{"formula": "Cr3Ti2Hf2N7", "sg": "R3m", "xc": "vdW-DF", "remark": "doubtful: it includes the strain energy of another functional's geometry", "formation energy [eV per atom]": -1.35}
{"formula": "SnLiCl3", "sg": "Pm", "xc": "r2SCAN meta-GGA", "formation energy [eV per atom]": -1.48}
{"formula": "Pb6Cd2TeSSe6", "sg": "I4mm", "xc": "MS-B86bl", "remark": "doubtful: it includes the strain energy of another functional's geometry", "formation energy [eV per atom]": -0.41}
{"formula": "Ga6NP5", "sg": "P3m1", "xc": "GGA-PBEsol", "formation energy [eV per atom]": -0.31}